Simulation summary

* CCHCHCCCHCC adsorbed on the Ir(211) surface: RPBE//rev-vdW-DF2 (remark: the same calculation in rev-vdW-DF2 missed its lab check) formation energy ΔEf with respect to gaseous CH₄ and H₂ 11.24 eV
* N dopant at the O site of amorphous In-Ga-O with cation ratio In:Ga = 1:1, O site, original bond lengths 2.02 Å (Ga) and 2.09, 2.17, 2.33 Å (In), Fermi energy at the CBM, relative to ½N₂ and ½O₂: DFT-HSE06 (remark: a learned potential made the glass; not checked against measurements, and a related check on crystals missed; a single hole may be bound too weakly; one site in one model) defect formation energy E^f[X^q] for q = 0 4.82 eV
* N occupying the oxygen site in amorphous 1:1:2 In-Ga-Zn oxide, in place of an O atom that was bonded to Zn at 1.97 and 2.07 Å and In at 2.13 and 2.29 Å, Fermi level at the bottom of the conduction band, with 1/2 N₂ and 1/2 O₂ as references: HISS (remark: a learned potential made the glass; not checked against measurements, and a related check on crystals missed; one site in one model) defect formation energy E^f[X^q] for q = +1 6.42 eV, defect formation energy E^f[X^q] for q = -1 3.65 eV
* nitrogen substituting for oxygen in amorphous Ga₂O₃, relative to half a molecule each of N₂ and O₂, electron chemical potential at the CBM, O site originally bonded to Ga at 1.83, 1.93 and 1.95 Å: DFT-HSE06 (remark: a learned potential made the glass; not checked against measurements, and a related check on crystals missed; a single hole may be bound too weakly; one site in one model) defect formation energy E^f[X^q] for q = 0 4.73 eV
* atomic H adsorbed on Mo(110) precovered with 7.1 Cl per nm², 1.12 nm² cell: optB88-vdW//rev-vdW-DF2 (remark: the same calculation in rev-vdW-DF2 missed its lab check on clean surfaces) formation energy with H₂(g) as the reference state -0.22 eV, ΔΔE_ads vs. clean surface (positive = weaker binding) 0.45 eV
* O vacancy holding two H in amorphous Ga-Zn oxide (Ga:Zn = 5:1), averaged over sites, Fermi level at EC, chemical potentials from ½O₂ and ½H₂: DD-PBE0 (remark: a learned potential made the glass; not checked against measurements) defect formation energy E^f[X^q] for q = +2 5.42 eV, defect formation energy E^f[X^q] for q = 0 4.09 eV
* interstitial F in amorphous Ga-Zn oxide (Ga:Zn = 1:1), at a site where it rests at charge -1 as a fluoride ion, with F bonded to Zn at 1.97 Å, Ga at 2.05 Å, Zn at 2.43 Å, Fermi level at the conduction band minimum, against ½F2: DFT-r2SCAN (remark: a learned potential made the glass; not checked against measurements; one site in one model) defect formation energy E^f[X^q] for q = -1 -3.47 eV
* Rh(cyclo[CCHCHCHCH])(CO)2 adsorbed on Rh(111) precovered with 5.7 CO per nm², periodic surface cell of 1.57 square nanometres: r2SCAN+rVV10//rev-vdW-DF2 (remark: the same calculation in rev-vdW-DF2 missed its lab check on clean surfaces; the slab's lower magnetic state isn't used) E_form using solid Rh and CH₄, H₂O and H₂ gases as references 7.45 eV
* CH₂NC on Al/Co-terminated CoAl(110): RPBE//rev-vdW-DF2 (remark: the same calculation in rev-vdW-DF2 missed its lab check) ΔEf (vs. CH₄(g), NH₃(g), H₂(g)) 3.56 eV
* CH₂CCCCH on Co/Si-terminated CoSi₂(110): rev-vdW-DF2 (remark: this method missed its lab check) formation energy ΔEf with respect to gaseous CH₄ and H₂ 6.29 eV
* SiHF₂* on tetragonal MoSi₂(110) (Mo/Si termination): optB88-vdW//rev-vdW-DF2 (remark: the same calculation in rev-vdW-DF2 missed its lab check) ΔEf (vs. HF(g), SiH₄(g), H₂(g)) -3.51 eV
* Ni(CH3CH(CH2)NCHCHNCH(CH3)CH3)(iPr-dad) adsorbed on Ni-terminated δ-Ni2Si(100) (axes b < a < c), iPr-dad: 1,4-diisopropyl-1,4-diazabutadiene: r2SCAN+rVV10//rev-vdW-DF2 (remark: the same calculation in rev-vdW-DF2 missed its lab check) E_form using solid Ni and CH₄, NH₃ and H₂ gases as references 14.57 eV
* CCHCC adsorbed on Ru(10-11): RPBE//rev-vdW-DF2 (remark: the same calculation in rev-vdW-DF2 missed its lab check) formation energy ΔEf with respect to gaseous CH₄ and H₂ 5.50 eV
* V_O near the a-Al₂O₃/a-InGaZn₄O₇ interface, layer: amorphous Al₂O₃, distance from interface 1: 5.2 Å, bonded atoms: 3 Al, Fermi level: VBM of a-InGaZn₄O₇, reference: O₂ molecules: DFT-HSE06 (remark: one site in one model; not checked against measurements) E^f (q = 0) 6.45 eV
* C₂H₅ adspecies on the Si-terminated (011) surface of PtSi (cell axes b < a < c): rev-vdW-DF2 (remark: this method missed its lab check) formation energy ΔEf with respect to gaseous CH₄ and H₂ 0.05 eV
* F interstitial in amorphous In-Ga-Zn-O (In:Ga:Zn = 1:1:4), site of a twofold-coordinated fluoride anion at charge -1, F–Zn distances of 1.96 and 2.03 Å, Fermi energy at the conduction band edge, with respect to ½F₂: DFT-HSE06 (remark: a learned potential made the glass; not checked against measurements; one site in one model) defect formation energy E^f[X^q] for q = -1 -3.11 eV